First-principles data

| Compound | Symmetry | System | Theory | Remark | Result |
|---|---|---|---|---|---|
| triclinic FeGe(BO3)2 | P-1, No. 2 | - | r²SCAN+U | - | mean phonon frequency (Fe) 198 cm-1; mean phonon frequency (Ge) 281 cm-1; mean phonon frequency (B) 904 cm-1; mean phonon frequency (O) 550 cm-1 |
| BiNi2O4 | Fd-3m | - | r²SCAN | - | magnetic moment 0.4 μB per atom |
| trirutile CoSb2O6 | - | - | r²SCAN+U | - | mean on site force constant (Co) 200 N/m; mean on site force constant (Sb) 555 N/m; mean on site force constant (O) 247 N/m |
| MgZn2O3 | Cc | - | r²SCAN | - | elastic constant (C44) 37.5 GPa; elastic constant (C55) 38.1 GPa; elastic constant (C66) 54.9 GPa; elastic constant (C15) 23.9 GPa; elastic constant (C25) -24.7 GPa; elastic constant (C35) -0.8 GPa |
| MnP-type MoAs | - | - | r²SCAN | - | phonon-limited resistivity at 300 K 57 μΩ cm |
| monoclinic AgZnGaSe3 | Cm, No. 8 | - | r²SCAN+rVV10 and r²SCAN | signs depend on the cell's orientation | piezoelectric strain coefficient (d11) 2.7 pC/N; piezoelectric strain coefficient (d12) -0.6 pC/N; piezoelectric strain coefficient (d13) -1.9 pC/N; piezoelectric strain coefficient (d15) -1.4 pC/N; piezoelectric strain coefficient (d24) -1.1 pC/N; piezoelectric strain coefficient (d26) -2.1 pC/N |
| francisite-type BiCu3O2(SeO3)2I | - | at 300 K | r²SCAN+rVV10 | - | frequency below which heat is carried in 100 nm grains (50%) 44 cm-1; frequency below which heat is carried in 100 nm grains (90%) 236 cm-1 |
| orthorhombic C4H14F5InN2 | Ibam, No. 72 | electron carriers | HSE06 + spin-orbit coupling | - | Seebeck coefficient at 600 K (doping 1e+18 per cm³) -638 μV/K; Seebeck coefficient at 600 K (doping 1e+19 per cm³) -440 μV/K; Seebeck coefficient at 600 K (doping 1e+20 per cm³) -246 μV/K; Seebeck coefficient at 600 K (doping 1e+21 per cm³) -80 μV/K |